Simulation summary

* tetragonal Ge4 Li1 Os1 (I4/mcm, no. 140): isotropic Eliashberg theory in r²SCAN superconducting critical temperature Tc (isotropic Migdal–Eliashberg, r2SCAN) 4.4 K
* orthorhombic Al1 Hf2 Si1 (Amm2, no. 38): isotropic Eliashberg theory in r²SCAN superconducting critical temperature Tc (isotropic Migdal–Eliashberg, r2SCAN) 0.0 K